Computed values

arsenic(01-12)/1L gallium selenide contact; r2SCAN+rVV10 with HSE06 band edges (remark: this method failed a lab check: a barrier's change between two contacts, against spectra); electron injection barrier 1.064 eV; hole injection barrier 1.924 eV
cubic V3Sn(111)/cubic ceria(111) interface; r2SCAN+rVV10; shortest interatomic distance across the interface 1.81 Å; interface dipole Δ -0.52 eV
tetragonal copper zinc germanium sulfide (110) grown on orthorhombic scandium(III) sulfide (001); r2SCAN+rVV10 with HSE06 band edges; valence band offset (film relative to the substrate) 0.07 eV; conduction band offset (film relative to the substrate) -0.20 eV
Sb substituting for Si at the C49-TiSi2(131)/Si(111) interface, 1.3·10¹⁴ at./cm²; r2SCAN (remark: an idealized interface; this method failed its lab check); site energy w.r.t. the main interface site (substitutional, bulk-like Si) 1.19 eV; substitutional dopant energy in the sixth silicon atomic layer from the interface, referenced to the primary interface site 0.95 eV; relative energy (Si site in the 3rd Si atomic layer vs. main interface site) 0.31 eV; E(Si site, 2nd atomic layer of Si) − E(main interface site) 0.28 eV; E(Si site, 1st atomic layer of Si) − E(main interface site) 0.00 eV; relative energy of a dopant substituting for Si in bulk C49-TiSi2 (main interface site = 0) 1.75 eV
hexagonal cadmium sulfide (0001)A grown on orthorhombic V2MoO8(010); r2SCAN+rVV10 with HSE06 band edges; valence band offset (film relative to the substrate) 1.30 eV; conduction band offset (film relative to the substrate) 1.55 eV
hexagonal Nb4AlC3(0001)/rhombohedral cadmium cyanamide (01-12) interface; r2SCAN+rVV10; shortest interatomic distance across the interface 2.19 Å; interface dipole Δ 0.99 eV
PbFI/BiClTe heterobilayer; r2SCAN+rVV10 with HSE06 band edges (remark: this method failed a lab check: barrier for holes); valence band offset (bottom layer relative to the top layer) 1.025 eV
silicon(110)–tin triphosphide interface; r2SCAN with HSE06 band edges (remark: this method failed its lab check); electron injection barrier 0.23 eV; hole injection barrier 0.88 eV
hexagonal aluminum nitride (10-10)/orthorhombic nickel monosilicide (011) interface; r2SCAN+rVV10 (remark: an idealized interface; this method failed its lab check); inverse interface capacitance (electronic response only) -0.4 m²/F; clamped-ion equivalent oxide thickness change ΔEOT -0.1 Å
gold(111)/baddeleyite-structured hafnium oxide (111) stack; r2SCAN+rVV10 (remark: this method failed a lab check: a work of adhesion's change between two substrates); separation work 0.69 J/m²; work of adhesion (capped at twice the metal surface energy) 0.69 J/m²; contact angle θ 116 °
cubic perovskite rubidium calcium fluoride (110) grown on B3 beryllium telluride (110); r2SCAN+rVV10 with HSE06 band edges; valence band offset (film relative to the substrate) -5.89 eV; conduction band offset (film relative to the substrate) 0.44 eV
AlGaN2(000-1)–rhodium interface; r2SCAN; interface energy per unit area 0.93 J/m²